Calculations on Fe2CoNi [Pmmm] with HSE06 hybrid DFT yield a calculated band-gap energy of 0.00 eV.

Calculations on BaMnF6 [R-3m] with AM05 yield a magnetic moment per atom of 0.38 μB per atom.

With HSE12s, we obtain for the (0 0 1) surface plane of RuNiSi [Pnma] (film 10.4 angstroms in thickness) a near-Fermi-level density of states (DOS, window half-width ≈ 0.2 eV) of 0.468 states/eV per atom.

With HSE06 hybrid DFT, we obtain for sulfur incorporated on the arsenic sublattice in In2AlAs2Sb [I-4m2] (substituted fraction x = 1/10) a calculated width of the largest electronic gap close to E_F of 0.500 eV and a calculated occupied-unoccupied gap of 0.000 eV.